Formula; Symmetry; Case; Functional; Remark; Result
BiSbSeTe₂; -; 2D sheet, two layers, turned 180°, Te over Bi; PBE+D3(BJ); doubtful; ionization potential 5.47 eV
Zr₂TaNbN₄; Cm, #8; 1 + 1 superlattice; r2SCAN; -; volume 11.3 Å³/atom
HfCrCN; P3m1; -; MACE-MPA-0 (machine-learned potential); not the ground state; volume 10.5 Å³/atom
BaCaNCl; R3m; -; PBE; -; static dielectric constant 20.1
Cu₂CoSn; Cmcm, #63; -; LDA; -; "density of states within about 0.4 eV of the Fermi level 0.661 states/eV per atom; spin polarisation near the Fermi level -11.70 %"
ZrTiCr₂N₄; P4/mmm, #123; 1 + 1 superlattice; TPSS; doubtful: it includes the strain energy of another functional's geometry; formation energy -1.12 eV/atom
InSbSeTe₂; -; 2D sheet; LDA; doubtful; electron affinity 5.11 eV
MoSiC₂; P6₃mc, #186; -; WC; -; density of states within about 0.4 eV of the Fermi level 0.432 states/eV per atom
MgCdSi₂P₄; I4̄, #82; -; LDA; -; hole mass (harmonic mean over directions) 0.341 m_e
CoZnOSe; P3m1, #156; -; LDA+U; -; "spin polarisation near the Fermi level -53.51 %; largest spin moment on one atom 2.513 μB"
Zn4TeSeS2; P-4m2; 1 + 1 superlattice; PET-OMAD-S+D3(BJ) (machine-learned potential); -; "elastic constant C44 38.37 GPa; Poisson's ratio (Hill average) 0.318; longitudinal speed of sound in a polycrystal 4.584 km/s; transverse speed of sound in a polycrystal 2.370 km/s; elastic Debye temperature 284.8 K"
ScSbSeTe₂; -; 2D sheet, two layers, parallel, Te over Se; PBE+D3(BJ); -; binding energy of the two layers 0.447 J/m²
Bi2Se2Te; -; sheet; r²SCAN+D3(BJ); -; electron affinity 4.68 eV
TiTa₂VC₂; Pm, #6; -; PBE; -; density of states within about 0.4 eV of the Fermi level 0.475 states/eV per atom
Pb₄C₂SiGe; Pm, #6; 1 + 1 superlattice; PBEsol; -; "density 8.180 g/cm³; mean distance to the nearest neighbour 2.400 Å; lattice constant a 6.996 Å; lattice constant b 4.030 Å; lattice constant c 7.252 Å; β of the conventional cell 108.8 °"
PtAg₂Au₂; P2/m, #10; 1 + 1 superlattice; PET-OMat-S (machine-learned potential); -; formation energy -0.06 eV/atom